HfSnO4 [Cmmm], +1.2% uniaxial strain along [001] | PET-MAD-S 1.6+D3(BJ) (machine-learned potential) | volume: 12.3 Å³ per atom
Mg3Zn5O8 [P3m1], P3m1 order with 38% unlike pairs | PBEsol | volume: 11.8 Å³ per atom